{"compound": "Ti4GaC3 MAX phase", "method": "r2SCAN", "gallium electric field gradient (Vzz) [×10²¹ V/m²]": -15.0, "Ga quadrupolar asymmetry parameter ηQ": 0.00, "absolute value of the nuclear quadrupole coupling constant of gallium [MHz]": 62.0, "highest pure quadrupole resonance frequency of gallium [MHz]": 31.0}
{"compound": "Cs2Li2SrBr6", "space_group": "C2/m, monoclinic", "method": "r2SCAN+rVV10", "electron effective mass for density of states calculations [mₑ]": 0.39, "effective density of states for electrons at room temperature [cm⁻³]": 6e+18, "energy separation between the two lowest conduction bands [eV]": 0.82, "effective hole mass [mₑ]": 2.6, "mh* (DOS) [mₑ]": 4.8, "effective density of states in the valence band at room temperature [cm⁻³]": 2.6e+20}
{"compound": "TlGaAl2Cl8", "space_group": "P-3m1, trigonal", "method": "r2SCAN+rVV10", "mean atomic volume [Å3/atom]": 34}
{"compound": "Y2In5Ge", "space_group": "Pmmm, orthorhombic", "method": "r2SCAN", "spectral width of the hyperbolic regime [eV]": 0.00, "average interband dielectric loss factor ε″ over the 800–2500 nm band": 51}
{"compound": "CsCe2AgSe4", "space_group": "Cmcm", "method": "r2SCAN+rVV10", "Cs 5p orbital occupancy per atom": 6.0, "barycentre of the filled part of the Cs 5p band referenced to the valence band edge Ev [eV]": -8.63, "Ag 4d orbital occupancy per atom": 9.8, "barycentre of the filled part of the Ag 4d band referenced to the valence band edge Ev [eV]": -4.42, "Ce 5d orbital occupancy per atom": 1.7, "Ce 4f orbital occupancy per atom": 1.2}
{"compound": "La2Pt9Zn", "space_group": "Cmmm, orthorhombic", "method": "r2SCAN", "formation enthalpy [eV atom⁻¹]": -0.9}
{"compound": "Fe2PoBr8", "space_group": "C2/m, monoclinic", "method": "r2SCAN+U+rVV10", "calculated minimum vertical gap between the valence and conduction bands [eV]": 1.93, "calculated energy gap including spin-orbit interaction [eV]": 1.05}
{"compound": "Ba2Au7Al", "space_group": "P-4m2, tetragonal", "method": "r2SCAN", "mean atomic volume [Å3/atom]": 24}
{"compound": "Sr2RhIr3Ge4", "space_group": "P-4m2, tetragonal", "method": "r2SCAN", "elastic stiffness C11 [GPa]": 182, "elastic stiffness C12 [GPa]": 111, "elastic stiffness C13 [GPa]": 107, "elastic stiffness C33 [GPa]": 174, "elastic stiffness C44 [GPa]": 53.8, "elastic stiffness C66 [GPa]": 52.3}
{"compound": "LaY2Pd9", "space_group": "R-3m, rhombohedral", "method": "r2SCAN", "unscreened plasma frequency [eV]": 2.96, "Fermi velocity vF (rms) [×10⁵ m/s]": 3.59, "bulk resistivity × electron mean free path [×10⁻¹⁶ Ω m²]": 22.2, "min. plasma freq. [eV]": 2.59, "largest principal plasma frequency [eV]": 3.13, "ρλ product along the best axis [×10⁻¹⁶ Ω m²]": 20.5}
{"compound": "MgTiNi2Bi2", "space_group": "I-42d, tetragonal", "method": "r2SCAN", "energy above hull (E_hull) [meV atom⁻¹]": 0.0, "cohesive energy (E_coh) [eV atom⁻¹]": 3.70, "ρ [g/cm³]": 8.86, "formation energy per atom including spin-orbit coupling [eV atom⁻¹]": -0.280}
{"compound": "ScZr3Fe8", "space_group": "R3m, rhombohedral", "method": "r2SCAN+SOC", "magnetocrystalline anisotropy constant [MJ/m³]": 0.060, "magnetocrystalline anisotropy (MCA) [meV per magnetic atom]": 0.0083, "magnetocrystalline anisotropy field μ₀H_A [T]": 0.16, "magnetic hardness parameter κ": 0.30, "theoretical maximum energy product [kJ/m³]": 98, "magnetization due to electron spin [T]": 0.92}